DFT results

Compound  Case  Method  Remark  Result
the gas-phase dissociation SbH2(SH) → SbH2 + SH  -  PBE0-D3(BJ)//ωB97X-D3(BJ)  not checked against measurements  bond dissociation energy at 0 K 2.52 eV
gas-phase dissociation (CF3)2CHOH⁻ (rearranged) → CF3CHCF3⁻ + OH  parent molecule: hexafluoroisopropanol  ωB97M-V//ωB97X-D3(BJ)  not checked against measurements  dissociation energy at 0 K 1.58 eV
reaction MoCp(CO)2(NO)* → Mo(CO)2(NO)* + (Cp)* on Mo(321)  -  optB88-vdW//rev-vdW-DF2  this method puts whole depositions too far uphill  reaction energy (each species adsorbed separately) -0.64 eV
the reaction Al(CH2CHCH2)Cl* → Al(CH2CHCH2)* + Cl* on Al/Co-terminated CoAl(110)  -  rev-vdW-DF2  this method puts whole depositions too far uphill  reaction energy (each species adsorbed separately) 0.10 eV